First-principles data

Formula, Space group, System, Functional, Remark, Result
cubic RuSi (ruthenium silicide), #221, "(100) cleavage, with a stepped cut in a cell of 4.12 × 4.12 Å", r2SCAN+rVV10 on r2SCAN geometries, not checked against measurements; r2SCAN probably overstates the clean faces' magnetism, ideal work of separation to form two relaxed surfaces in the most favorable configuration found with r2SCAN 4.42 J/m²
(2×2) phase of fcc-site O on Ir(111) at 1/4 ML coverage, -, "surface O atom (bonded to Ir, and to C of the adsorbate; 0.8 Å above the adsorbate-free surface's top heavy atom) beside reacted pyridine (split into C5H4N (on Ir and O) and H (on Ir)), coverage 0.98 per nm²", r2SCAN+rVV10, other products may be lower, O-Ir bond distance 2.03 Å; O(surface)-C(adsorbate) bond distance 1.29 Å
3C-SiC, F-43m, "interstitial N, neutral, 1 unpaired electron, 1e20 defects/cm³", HSE06 (partly with r2SCAN force constants) + T-matrix and Boltzmann transport, "the same calculation in r2SCAN missed its lab check; leaves out scattering by the defect's spin or reorientation; may not be converged in the phonon mesh; from a small supercell, whose images affect the defect strongly", lattice thermal conductivity at 300 K with a boundary scattering length of 20 nm 31.3 W/m-K; lattice thermal conductivity at 300 K with a boundary scattering length of 100 nm 69.0 W/m-K; lattice thermal conductivity at 300 K with a boundary scattering length of 1000 nm 116 W/m-K
amorphous TiO2 with 4.1 OH per nm², -, "reaction O-[C6H11]* + Hf(NMe2)4 → O-Hf(NMe2)3* + [C6H11]NMe2 (Hf(NMe2)4 = tetrakis(dimethylamido)hafnium) at a full inhibitor layer of 3-hexyne (bound by hexyne + H* → C6H11*; 2.7 per nm²), less one molecule per cell,, 1.46 nm² cell", r2SCAN+rVV10, not checked against measurements; one patch of a glass that a learned potential made, energy of the transition state with respect to the separated reactants -0.41 eV; activation energy from the adsorbed state 0.48 eV; energy of the adsorbed products relative to the separated reactants -2.18 eV; net reaction energy with reactants and products at infinite separation -1.50 eV
H-terminated Si0.5Ge0.5(100)-(2×1) (one H per dimer atom), -, "reaction Ge-H* + aniline → Ge-NHPh* + H2, 1.22 nm² cell, gas at 10 Pa", transition-state theory on ωB97M-V//r2SCAN+rVV10, "r2SCAN+rVV10 missed its lab check on sticking probabilities; from a constrained structure, not a true saddle; one random arrangement of the alloy; with estimated vibrations", "log10 k_fwd (k_fwd in s⁻¹, adsorbed reactant) at 250 °C -10.6"
the gas-phase dissociative electron attachment e⁻ + PdI → Pd + I⁻, -, -, CCSD(T)//ωB97X-D3(BJ), "not checked against measurements; includes a large, rough spin-orbit shift", thermochemical onset at 0 K -0.90 eV
Mg/Ta co-substituted wurtzite AlN with cation-site fractions of 16.7% Mg and 8.33% Ta, -, "stress-free, one quasi-random Al36Mg8Ta4N48 cell, single domain", GGA-PBEsol, not checked against measurements, second-order elastic constant C11 316 GPa; second-order elastic constant C12 130 GPa; second-order elastic constant C13 111 GPa; second-order elastic constant C33 260 GPa; second-order elastic constant C44 95 GPa
non-crystalline In–Ga–Zn oxide with [In]:[Ga]:[Zn] = 1:1:2, -, "Zn atom (bonded to 4 O; 3.91 Å from the defect) at an O vacancy holding one H (charge +1; as H on metal; the missing O was bonded to 1 In, 1 Ga and 2 Zn; nearest metals In at 2.0 Å, Zn at 2.3 Å, Zn at 2.4 Å, Ga at 2.7 Å and Zn at 3.5 Å)", HSE06 on r2SCAN geometries, such values missed their lab check; a learned potential made the glass; includes a lasting rearrangement of the glass, ⁶⁷Zn quadrupole coupling constant (C_Q) 11.6 MHz
"loss of one H atom from adsorbed BHCl2 to the Rh(111) surface, leaving BCl2* and H*", -, -, rev-vdW-DF2, -, "breaking B-H bond distance at the TS 1.82 Å; rigid-slab imaginary frequency at the first-order saddle point, given as a positive number 346 cm^-1; net Bader charge of the adsorbate at the transition state -0.13 e; E_ZPE(TS) − E_ZPE(IS) -0.06 eV"
SiOC(CH3)(CHC(CH3)(O)) adsorbed on the Mo (111) facet, -, -, rev-vdW-DF2, -, "d(C_ads–Mo_surf), shortest 2.30 Å; d(O_ads–Mo_surf), shortest 2.14 Å; d(Si_ads–Mo_surf), shortest 2.54 Å; maximum C–C bond distance in the adsorbate 1.51 Å; longest C–O bond in the adsorbed species 1.42 Å; length of the O–Si bond in the adsorbed state 1.89 Å"
clean (001) surface of C54-type TiSi2, -, "reaction hexyne → C6H9* + H* (by C-H scission; hexyne = 3-hexyne), 1.57 nm² cell", RPBE//r2SCAN+rVV10, r2SCAN+rVV10 missed its lab check on barriers; the slab has a lower form, energy of the transition state with respect to the separated reactants -0.47 eV
non-crystalline In–Ga–Zn oxide with [In]:[Ga]:[Zn] = 2:1:1, -, "O atom (bonded to 2 In, 1 Ga and 1 Zn; 2.71 Å from the defect) at an O vacancy (charge +2; the missing O was bonded to 3 In; nearest metals In at 2.2 Å, In at 2.5 Å, Ga at 2.7 Å, Zn at 2.7 Å and Zn at 2.8 Å)", r²SCAN, "not checked against measurements; a learned potential made the glass; includes a lasting rearrangement of the glass; without the cell's charged background, about 0.2 eV higher per unit of positive charge; with the core hole its sign may differ", initial-state O 1s core-level binding energy shift relative to the O average in the defect-free film 0.11 eV; initial-state O 1s core-level shift (CLS) from the same atom's binding energy in the pristine structure 0.34 eV
cubic Cu, #225, "S–S solute pair (both atoms on Cu lattice sites), 108-site supercell, 3.12 Å apart, on lattice sites 2.53 Å apart, sharing no host neighbours", PBEsol on rescaled r2SCAN geometries, "the same calculation in r2SCAN missed its lab check on indium's pairs in Cu and Ag; the interaction reaches far, so further shells and periodic images may matter", binding energy (positive for attraction) 0.301 eV
non-crystalline In–Ga–Zn oxide with [In]:[Ga]:[Zn] = 3:1:2, -, "In atom (with a share of the trapped electrons; neighbours O at 2.18, 2.18, 2.25, 2.38 and 2.52 Å; nearest metal Zn at 3.23 Å; 5.09 Å from the defect) at interstitial H (charge -1; as a hydroxyl; nearest metals Ga at 2.5 Å, In at 2.8 Å, Zn at 2.8 Å, Zn at 3.2 Å and Ga at 3.3 Å)", LAK on r2SCAN geometries, "such values missed their lab check, which had only other elements; a learned potential made the glass; it may ionize in a larger cell; metals trap two of the electrons, and in HSE06 such forms are almost never as stable as charge +1; the sign means little, as η is near 1", C_Q(¹¹⁵In) -169 MHz; electric-field-gradient (EFG) asymmetry η 0.81
gas-phase reaction GaCl2(hfac) → GaCl2 + hfac, -, hfac: hexafluoroacetylacetonato, a collision-limit estimate on ωB97M(2)//PBE0-D3(BJ), not checked against measurements, log10 of an upper bound on the high-pressure rate constant in s⁻¹ at 200 °C -27.0; log10 of an upper bound on the high-pressure rate constant in s⁻¹ at 300 °C -18.5; log10 of an upper bound on the high-pressure rate constant in s⁻¹ at 400 °C -12.6
transition state of the gas-phase reaction Hf(CH3)2Cp2 + Si(OH)(OSiH3)3 → Hf(CH3)Cp2(OH) + Si(CH3)(OSiH3)3, -, singlet path; second reactant: a molecular model of a lone silanol; surface modeled: silica, ωB97X-D3(BJ), -, imaginary-mode wavenumber (magnitude) 223 cm^-1; sum of Hirshfeld atomic charges Σq over the fragment from reactant 1 0.06 e
polar orthorhombic (Pca21) ZrO2 with Sr on 3.12% of the cation sites and compensating vacancies on 1.56% of the O sites, -, "clamped to the polar phase's (001) plane at -2% biaxial strain, in its own lowest orientation, one quasi-random Zr31SrO63 cell", r2SCAN+rVV10, -, "volume per cation site 34.06 Å^3; σ_in-plane, mean (+ tensile, − compressive) -1.0 GPa"
nitrogen ad-atom on a single freestanding sheet of 2H-phase MoS2, -, -, r2SCAN+rVV10, the same atoms are lower as another defect; not checked against measurements, binding energy of the free neutral atom to the sheet (positive if bound) 1.13 eV
amorphous Ga-Zn mixed oxide with a molar Ga-to-Zn ratio of 5:1, -, "Zn atom (neighbours O at 2.02, 2.14, 2.19 and 2.29 Å; H at 1.64 Å; nearest metal Ga at 2.91 Å; 1.64 Å from the defect) at an O vacancy holding one H (charge -1; as H on metal; the missing O was bonded to 2 Ga and 1 Zn; nearest metals Ga at 1.2 Å, Ga at 1.8 Å, Zn at 2.5 Å, Ga at 3.3 Å and Ga at 3.3 Å)", HSE06 ΔSCF on r2SCAN geometries, "not checked against measurements; a learned potential made the glass; metals trap two of the electrons, and in HSE06 such forms are almost never as stable as charge +1; without the cell's charged background, about 0.2 eV higher per unit of positive charge", ΔBE(Zn 2p) relative to the Zn mean in the defect-free film 0.18 eV
reaction HfNBr* + H* → HfN* + HBr* on Hf/N-terminated HfN(100), -, -, harmonic transition-state theory on RPBE//rev-vdW-DF2, "the program warned about an electronic state; freeing the products takes more than this barrier; only an estimate, as no saddle converged; a reactant or product has no intact minimum", "log10 of the forward rate constant in s⁻¹ at 200 °C, per site at unit coverages -18.1; log10 of the forward rate constant in s⁻¹ at 300 °C, per site at unit coverages -12.5; log10 of the forward rate constant in s⁻¹ at 400 °C, per site at unit coverages -8.6"
the reaction EtCpH* → (EtCp)* + H* on Si-terminated NiSi2(111), -, EtCpH: 1-ethylcyclopentadiene, RPBE//rev-vdW-DF2, not checked against measurements, ΔE_rxn (species adsorbed separately) 0.07 eV
B1-TiN(111)/fcc-Ir(111) interface with N-terminated TiN, -, "listed from the bottom up, matched at 13:16 surface cells, strained by up to 0.4%, each crystal's close-packed rows turned from the last one's by 14°", GGA-PBEsol, the same calculation in r2SCAN missed its lab check; an idealized interface, work of adhesion per unit area for iridium atop TiN 2.22 J/m²
the aqueous cleavage of the Si-Cl bond of Si(SiH3)3-Cl (a cluster model of silicon after a halogen's etch) by HF, -, "3 further explicit waters, etchant at 1 mol/L, associative path", PBE0-D3(BJ)/SMD//B3LYP-D4, "this method missed its lab check; no saddle was found, so a constrained structure stands in for it", G(TS2) − G(separated reactants) for the Si–Cl bond-breaking step at 25 °C 69.2 kJ mol⁻¹
hydrogen-passivated Ge(100)-2×1 surface with one hydrogen atom on each dimer atom, -, "etch step (*Ge)2(*GeH)GeH + HCl(g) → (*Ge)2GeHCl + *GeH2 (HCl breaking the Ge-Ge dimer bond), 1.28 nm² cell", transition-state theory on rev-vdW-DF2//r2SCAN+rVV10, r2SCAN+rVV10 missed its lab check on barriers; a lower path may exist, "base-10 logarithm of the reaction rate in s⁻¹ per unoccupied site, starting from the gaseous reactant at 1 Torr and 25 °C -14.5; base-10 logarithm of the reaction rate in s⁻¹ per unoccupied site, starting from the gaseous reactant at 1 Torr and 250 °C -6.9; base-10 logarithm of the reaction rate in s⁻¹ per unoccupied site, starting from the gaseous reactant at 1 Torr and 600 °C -2.7; log10 of the forward rate constant (s⁻¹) at 25 °C, starting from the adsorbed reactant -8.0"
the aqueous oxidation of the Si-H bond of Si-H on the dimer of a nine-atom cage cut from Si(100) and capped with H (a cluster model of silicon) by HO2⁻, -, "3 further explicit waters, etchant at 1 mol/L, multistep oxidation", LC-ωPBE-D3(BJ)/SMD//B3LYP-D4, this method missed its lab check, Gibbs free energy barrier at 25 °C (largest rise from the reactants or any preceding minimum) 114.4 kJ mol⁻¹; log10 of the reaction rate per bond in 1/s from the Eyring equation at 25 °C with 1 M etchant -7.3
a free-standing (100) film of 6 cation layers cut from polar orthorhombic (Pca21) Hf0.5Zr0.5O2, -, "polar axis c, Hf and Zr in alternate planes, 1×2 cell, bare", r2SCAN+rVV10, the same calculation in HSE06 missed its lab check; the k-mesh can miss a band edge, ionization energy from the bulk VBM at the positive polar surface 7.79 eV; ionization energy from the bulk VBM at the negative polar surface 7.98 eV
gas-phase dissociative ionization e⁻ + MoO2(NEt2) → MoO2 + NEt2⁺ (rearranged) + 2 e⁻, -, -, ωB97M-V//ωB97X-D3(BJ), not checked against measurements, thermochemical onset at 0 K 8.91 eV
gas-phase reaction AlH(CH3)Cl → AlH(CH3) + Cl, -, -, r2SCAN-D4//PBE0-D3(BJ), not checked against measurements, reaction enthalpy at 298 K 500.3 kJ mol⁻¹
"OH-containing amorphous SiO2 (OH/Si molar ratio 1/6, cell composition Si36O75H6)", -, "one triplet O2 molecule, at one cell's lowest site, centred 3 Å from the nearest atom of the undisturbed glass, closest contact O to O 2.97 Å, at rest", r2SCAN+rVV10, the glass is a bond-switching model; the search can miss sites where the gas takes an electron or reacts, highest harmonic eigenfrequency of the guest with the glass immobilised 1630 cm^-1; rigid-host harmonic frequency ω of guest mode 2 (in descending order of frequency) 120 cm^-1; 3rd highest harmonic frequency of the guest (host atoms fixed) 110 cm^-1; 4th highest harmonic vibrational wavenumber of the guest in the rigid glass 70 cm^-1; 5th highest harmonic vibrational wavenumber of the guest in the rigid glass 60 cm^-1; 6th highest harmonic vibrational wavenumber of the guest in the rigid glass 50 cm^-1
aqueous [Fe(C2H5O7P2)(OH)(H2O)3]⁻, -, "octahedral, sextet, ligand bound by 2 phosphoryl O, protonated at alcohol O and phosphoryl O; ligand, in any protonation state: 1-hydroxyethane-1,1-diphosphonate", B3LYP-D4/C-PCM with no outer waters, -, shortest bond length from Fe to the ligand's phosphoryl O 1.951 Å; longest bond length from Fe to the ligand's phosphoryl O 1.964 Å; length of the Fe–O(H) bond 1.880 Å; shortest Fe–O_w bond distance 2.178 Å; longest Fe–water bond distance 2.200 Å
a-InGaZnO4 obtained at a quenching rate of 3 K ps⁻¹, -, "O atom (neighbours Ga at 1.87 Å (which has 4 O), Zn at 1.93 Å (4 O), Zn at 2.06 Å (4 O), Zn at 2.20 Å (4 O); 2.64 Å from the defect) at an O vacancy (charge +1; the missing O was bonded to 1 In, 1 Ga and 2 Zn; nearest metals Zn at 1.9 Å, Ga at 2.0 Å, In at 2.5 Å, Zn at 2.9 Å and Ga at 3.7 Å)", HSE06 on r2SCAN geometries, not checked against measurements; a learned potential made the glass; this form is never the stable one in HSE06, ¹⁷O Fermi contact term -59.9 MHz; principal ¹⁷O HFCC (smallest in magnitude) -49.2 MHz; intermediate-magnitude principal component of the oxygen-17 hyperfine interaction -49.4 MHz; largest-magnitude principal value of the ¹⁷O hyperfine tensor -80.9 MHz
bixbyite O3Sc2, -, Cr_i, HSE, a lower state may be missing; less sure for a partly filled d or f shell; a charge may not be stable; the carriers may be the host's own; the host's gap may be too narrow; this method missed its lab check, E(+4/+3) - E_VBM 0.25 eV; E_CBM - E(+4/+3) 5.46 eV